Calculated properties

We ran r2SCAN shifted to the HSE06 gap on CeLiKO₃ (No. 11) and found that its 589 nm refractive index for polarization 34° off the c-axis is 1.73, its refractive index nb at 589 nm is 1.93 and its refractive index n at 48° from [100] (λ = 589 nm) is 1.94. We ran r2SCAN shifted to the HSE06 gap + SOC on BiCa₃Te (No. 64) and found that its refractive index at 589 nm for light polarized along a is 3.05, its refractive index nb at 589 nm is 3.61 and its n (E ∥ c, λ = 589 nm) is 3.51.